DFT results

formula; space group; method; result
Rb2CoS2; Ibam; r2SCAN+rVV10; "abs(CQ) for Co 19.7 MHz; highest NQR transition frequency for Co 4.07 MHz; zz component of the S electric-field-gradient tensor in its principal axis system -4.07 ×10²¹ V/m²; sulfur electric field gradient (EFG) asymmetry parameter 0.01; abs(CQ) for S 6.83 MHz; highest NQR transition frequency for S 3.42 MHz"
NaTiSe2; R-3m; HSE06; theoretical band gap Eg 1.9 eV